Simulation summary

2×1-reconstructed Si0.5Ge0.5(100) surface, one H on each dimer atom, after it has adsorbed 3.3 HCl per nm², 1.23 nm² cell by r2SCAN+rVV10 (remark: a rebuilt layer, which a real surface needn't reach; from a provisional projection; one random arrangement of the alloy) → mean ICOHP for H-Si pairs where the added H binds to 1 Si -6.10 eV, mean ICOBI per H–Si bond, added H with 1 Si neighbors 0.92